[rev-vdW-DF2] Si(001)-(2×1):Cl surface, band of the Ge-Si stretch of Si bonded to three Cl and Ge (mixed with the skeletal bend at Si bonded to three Cl and Ge; symmetric Si-Cl stretch of Cl bonded to Si; one mode per cell) at the reacting site after the step SiCl2(g) + Cl* → SiCl3* (at a surface Ge atom next to Si), 2.4 nm² per periodic cell (remark: the product may have lower forms): average length of the stretching bonds = 2.403 Å
[GGA-PBEsol] bare Ru(0001), band of the C-H stretch of CH bonded to two C and Ru (the higher in wavenumber of 2 such; 3 modes per cell) at the reacting site after the step aniline → NHPh* + H* (aniline dissociates at a bond to H), 1.0 nm² cell (remark: the product may have lower forms): average length of the stretching bonds = 1.097 Å
[r2SCAN+rVV10] amorphous SiO2 with 4.1 OH per nm², band of the Si-O stretch of OH bonded to Si (mixed with the bend of OH bonded to Si; motion of the slab's own bonds; one mode per cell) at the reacting site after the step O-H* + SiCl4 → O-SiCl3* + HCl, 1.5 nm² cell (remark: one small patch, and a learned potential made the glass; the product may have lower forms): average length of the stretching bonds = 1.630 Å, Cartesian spring constant between the bonded atoms along the internuclear axis = 26.0 eV/Å², weight of the assigned motion in the band = 50 %
[rev-vdW-DF2] β-Si3N4(0001) with NH2 and NH coverages of 6.0 and 6.0 nm⁻², band of the N-H stretch of weakly hydrogen-bonded NH bonded to two Si (2 modes per cell) at the reacting site before the step N-H* + MoCl5 → N-MoCl4* + HCl, 1.5 nm² per periodic cell: average length of the stretching bonds = 1.032 Å
[rev-vdW-DF2] clean AlAs(110), band of the symmetric C-H stretch of CH3 bonded to C (3 modes per cell) at the reacting site after the step AsH2C(CH3)3(g) → AsHC(CH3)3* + H* (at two bonded surface atoms (bare Al and bare As)), 1.4 nm² per periodic cell (remark: the product may have lower forms): average length of the stretching bonds = 1.106 Å
[r2SCAN+rVV10] Ge(100)-(2×1), with one H on each dimer atom, band of the Ge-Si stretch of Si bonded to three C and Ge (mixed with the motion of the slab's own bonds; one mode per cell) at the reacting site after the step Ge-H* + SiMe3(NMe2) → Ge-SiMe3* + HNMe2, 1.3 nm² cell (remark: the product may have lower forms): average length of the stretching bonds = 2.398 Å, Cartesian spring constant between the bonded atoms along the internuclear axis = 7.9 eV/Å², weight of the assigned motion in the band = 65 %
[r2SCAN+rVV10] AlN(10-10), with one NH2 on each top Al and one H on each top N, band of the N-H stretch of NH bonded to Al and Hf (one mode per cell) at the reacting site after the step N-H* + Hf(NMe2)4 → N-Hf(NMe2)3* + HNMe2, 0.9 nm² cell (remark: the product may have lower forms): average length of the stretching bonds = 1.024 Å
[r2SCAN+rVV10] hydroxylated monoclinic HfO2(-111), with 2.3 terminal OH and 2.3 bridging OH per nm², band of the O-H stretch of hydrogen-bonded OH bonded to two Hf (2 modes per cell) at the reacting site before the step O-H* + HfBr4 → O-HfBr3* + HBr, 1.3 nm² cell: average length of the stretching bonds = 0.997 Å, Cartesian spring constant between the bonded atoms along the internuclear axis = 34.0 eV/Å², H···O hydrogen-bond length = 1.73 Å